Simulation summary

Q: What does HSE06 on r²SCAN geometries give for an In atom (neighbours O at 2.00, 2.10, 2.12 and 2.21 Å; H at 1.96 Å; nearest metal In at 3.05 Å; 1.96 Å from the defect) at an O vacancy holding one H (charge +1; as H on metal; the missing O was bonded to 4 In; nearest metals In at 2.2 Å, In at 2.2 Å, In at 2.3 Å, In at 2.3 Å and In at 3.4 Å) in amorphous In-Ga-Zn-O (In:Ga:Zn = 10:1:1) (remark: such values missed their lab check, which had only other elements; a learned potential made the glass)?
A: The ¹¹⁵In quadrupolar coupling constant C_Q is 223 MHz and the electric-field-gradient (EFG) asymmetry η is 0.67.

Task: estimate the HSE06 on r²SCAN geometries result for an O atom (bonded to 2 In and 2 Zn; 3.77 Å from the defect) at an O vacancy holding two H (charge +2; as one H on metal and a hydroxyl; the missing O was bonded to 1 In and 3 Zn; nearest metals Zn at 1.9 Å, Zn at 2.2 Å, In at 2.3 Å, Zn at 2.8 Å and Zn at 3.1 Å) in amorphous oxide of In and Zn in the atomic ratio 1:5 (remark: such values missed their lab check; a learned potential made the glass; the sign means little, as η is near 1).
Answer: C_Q(¹⁷O) -2.30 MHz

Q: What does LDA give for the rutile phase of TiO₂ ((101) film strained 25% of the way to the lattice of RuO2, space group P21/c, the ideal rutile cell's axes) (remark: the same calculation in r2SCAN+rVV10 missed its lab check; r2SCAN+rVV10 missed a lab check of how strain shifts anatase's soft mode; undoped rutile TiO2 comes out much too soft)?
A: The soft phonon frequency for polarization along a is 128 cm⁻¹, the frequency of the soft mode polarized along b is 138 cm⁻¹, the frequency of the c-polarised soft phonon is 128 cm⁻¹, the soft-mode share of the a-axis lattice permittivity is 0.52, the relative weight of the soft mode in the phonon part of the permittivity (E ∥ b) is 0.96 and the relative contribution of the soft mode to the lattice dielectric constant along c is 0.52.

Task: estimate the r²SCAN+rVV10 result for one Kr atom in non-crystalline AlN (at the bottleneck of one cell, in a ring of 6 Al and 6 N atoms, centered 1.61 Å from the nearest atom of the unperturbed glass, shortest contact Kr–Al 2.47 Å) (remark: a learned potential made the glass; bonds of the glass change; a lower path may be missing).
Answer: hop distance over the barrier 2.5 angstrom, maximum net displacement of a glass atom in the jump over the barrier 1.6 angstrom, single-hop migration barrier from the shallower site (coarser settings) 1.78 eV and single-jump Ea from the more stable side (coarser settings) 2.74 eV